Calculated properties

Te6VZr2 [C2/m, no. 12] / r²SCAN+D3(BJ) (remark: doubtful: it includes the strain energy of another functional's geometry) / E_f -0.82 eV/atom
GaInSb2 [I-42d, no. 122] / HSE / theoretical minimum direct band gap 0.462 eV; vs experiment: Ga0.5In0.5Sb (alloy, F-43m): band gap 0.34 eV
MgRhScZn [F-43m, no. 216], Rh-site Pd, 1 in every 8 substituted / r²SCAN / cell parameter a 6.431 Å / mean dopant–neighbour distance over the 8 closest atoms 2.808 Å / change in cell volume per atom 0.486 %
CaH4Pt [Immm, no. 71] / HISS+SOC / theoretical minimum direct band gap 2.680 eV